Computed values

compound & symmetry & method & heat of formation [eV atom⁻¹] \\
\hline
Ba$_{3}$Zn$_{2}$P$_{4}$ & C2/m & r2SCAN & -1.02 \\